Simulation summary

DFT-LDA run on zinc cadmium aluminum oxide ZnCdAl4O8 (F-43m) (remark: doubtful) finished: hole mass (harmonic mean over directions) = 0.899 m_e